Compound  Space group  Case  Functional  Result  observed
LaLuPS  R3m  -  rMS-RPBEl  density of states within about 0.2 eV of the Fermi level 0.330 states/eV per atom; mean Fermi velocity 6.932 10⁵ m/s  -
Cu3Au-type TiIr3  -  -  LDA  density of states within about 0.2 eV of the Fermi level 0.650 states/eV per atom; mean Fermi velocity 5.068 10⁵ m/s  -
Na2AgAuTe2  P-6m2  -  r2SCAN  density of states within about 0.2 eV of the Fermi level 0.026 states/eV per atom  -
corundum-type V2O3  R-3c  -3.6% biaxial strain in the (10-10) plane  r2SCAN  density of states within about 0.2 eV of the Fermi level 0.350 states/eV per atom; spin polarisation near the Fermi level 99.99 %; largest spin moment on one atom 1.623 μB; energy relative to the unstrained cell 16.57 meV/atom; mean in-plane stress, positive in tension -9.828 GPa  unstrained V2O3 (R-3c): ordered moment 1.2 μB (for V)
In3Au4Sn  Im-3m  -  HSE06  density of states within about 0.2 eV of the Fermi level 0.342 states/eV per atom  -
Zr2Al  I4/mcm  -  r2SCAN+SOC  density of states within about 0.2 eV of the Fermi level 1.045 states/eV per atom  -
BaPdBiO6  P312  on the lattice of BaPdSbO6  r2SCAN+rVV10  density of states within about 0.2 eV of the Fermi level 0.944 states/eV per atom  -
Cr2Ta2C3  C2/m  -  LDA  density of states within about 0.2 eV of the Fermi level 0.490 states/eV per atom  -
LaNi2B2C  I4/mmm  on the lattice of LaIr2B2C  r2SCAN  density of states within about 0.2 eV of the Fermi level 0.458 states/eV per atom  -
ZrTiSi4  C2/m  -  SG4  density of states within about 0.2 eV of the Fermi level 0.609 states/eV per atom  -
PtSi2  Pnnm  -  r2SCAN  density of states within about 0.2 eV of the Fermi level 0.312 states/eV per atom  -
Sc3ZrO  Pm-3m  on the lattice of Y3ZrO  HSE06  density of states within about 0.2 eV of the Fermi level 1.164 states/eV per atom  -
Ba2ZrTaO6  Fm-3m  on the lattice of Ba2TiTaO6  HSE06  density of states within about 0.2 eV of the Fermi level 0.158 states/eV per atom  -
Sc3Zr  Pm-3m  -  PBEsol  density of states within about 0.2 eV of the Fermi level 1.489 states/eV per atom; Drude plasma energy (mean over directions) 2.975 eV; resistivity times mean free path, ρλ (mean over directions) 13.43 10⁻¹⁶ Ω m²  -
V3In  Pm-3n  at 6 GPa  SG4  density of states within about 0.2 eV of the Fermi level 1.898 states/eV per atom  -
NiAs-type TiS  -  -1.2% uniaxial strain along [1-100]  r2SCAN+rVV10  density of states within about 0.2 eV of the Fermi level 0.568 states/eV per atom; mean Fermi velocity 2.751 10⁵ m/s; energy relative to the unstrained cell 0.897 meV/atom; uniaxial stress, positive in tension -1.831 GPa  -